crystal, symmetry, system, theory, remark, result
rhombohedral Sc₄RuInGa₂, R-3m, "point defect V_{Ga}⁰, 32-atom cell, chemical potentials of the pure elements", PBEsol, -, formation enthalpy 1.7 eV
A15 V₃Sn, Pm-3n, "point defect Ti_{V}, 1 out of 24", MS-PBEl, -, density of states N(E) averaged over approximately EF ± 0.4 eV 1.273 states/eV per atom
rhombohedral Ca₂Pd₃Zn, R-3m, "point defect Y_{Ca}, 1 out of 8", HSE06, -, ΔE_sub -0.3 eV
CdZn4STe4, Cm, -, HSE06, -, theoretical band-gap energy 1.2 eV
tetragonal VOF, P4₁2₁2, "point defect Vac_{V}⁰, supercell size: 24 atoms", revPBE0, -, theoretical widest band gap in the vicinity of the Fermi level 2.469 eV; theoretical occupied-unoccupied gap 2.469 eV; total spin magnetic moment of the cell 11 μB; maximum local spin moment 1.632 μB
tetragonal MoPtNi₂, I4/mmm, "point defect V_{Mo}⁰, supercell size: 32 atoms", PBEsol, -, density of states N(E) averaged over approximately EF ± 0.4 eV 0.877 states/eV per atom
tetragonal BeZnTe₂, I-42d, "point defect Ga_{Zn}, 1 out of 8", r2SCAN, doubtful, total spin magnetic moment of the cell 0.111 μB; maximum local spin moment 0.030 μB
orthorhombic CsO₄I(001) surface, -, thickness t = 14.4 Å, WC, -, ionization potential (IP) 6.9 eV
trigonal Pt₇Ni₂(11-20) surface, P-31m, thickness t = 4.7 Å, r2SCAN, -, average nearest-neighbor distance 2.511 angstrom; extent of the slab's atomic coordinates along the surface normal 3.435 angstrom; shortest interatomic distance d_min 2.455 angstrom
rhombohedral Ir₃Co₂(10-11) surface, R-3m, thickness t = 9.2 Å, r2SCAN, -, magnetic moment 1.0 μB/atom
orthorhombic Sn₂GeSi(100) surface, Ama2, "hydrogen-terminated film, 8.5 Å thick", optB88-vdW, -, EA 3.9 eV
NiBi2F8, C2/m, "sheet, 1 layer", rVV10, not the ground state, formation energy -2.2 eV atom⁻¹
orthorhombic IrRhSn, Pnma, -, PBEsol, -, formation energy -0.2 eV atom⁻¹
orthorhombic RuRhAl₁₂, Amm2, "point defect Bᵢ⁰, supercell size: 28 atoms", HSE06, -, density of states N(E) averaged over approximately EF ± 0.4 eV 0.254 states/eV per atom
monoclinic Sc₆Mn₃Al₂GaC₃, C2/m, -, PET-OMat-S (machine-learned potential), -, polycrystalline shear wave velocity 4.396 km s⁻¹; Debye temperature from elastic constants 583.9 K
MgZrRhZn, F-43m, "(110) surface, 9.1 Å film", WC, -, vacuum work function 3.8 eV
rhombohedral Sc₄RhAu₂Ag(11-20) surface, R-3m, thickness t = 4.7 Å, r2SCAN, -, theoretical band-gap energy 0.0 eV
tetragonal Ti₂NbZn₃, P4/mmm, -, PBEsol, -, density of states N(E) averaged over approximately EF ± 0.4 eV 0.856 states/eV per atom
cubic WCr₄Al, F-43m, "point defect Heᵢ⁰, 24-atom cell, chemical potentials of the pure elements", PBEsol, -, formation enthalpy 4.9 eV
MoMnFeAl, F-43m, -, MACE-MPA-0 (machine-learned potential), -, Voigt–Reuss–Hill shear modulus 79.16 GPa; Young's modulus E in the Hill approximation 209.0 GPa; elastic constant C11 262.1 GPa; elastic constant C12 159.3 GPa; elastic constant C44 105.8 GPa; Poisson's ratio (Hill) 0.320
Rb4SSe, P4/mmm, "neutral S vacancy, 48-atom cell", DD-r²SCANH, -, theoretical widest band gap in the vicinity of the Fermi level 2.335 eV; theoretical occupied-unoccupied gap 1.746 eV
tetragonal SrGa₃Al₄, P4/mmm, -, HSE06, -, density of states N(E) averaged over approximately EF ± 0.4 eV 0.224 states/eV per atom
orthorhombic InVO₄, Pnc2, "point defect In_{V}⁰, 24-atom cell, chemical potentials of the pure elements", r2SCAN, -, formation enthalpy 7.2 eV
Ca2Ir5B4, Fmmm, "neutral Ir vacancy (site 3 of 3), 44-atom cell, from the pure elements", PBEsol, -, formation enthalpy 3.2 eV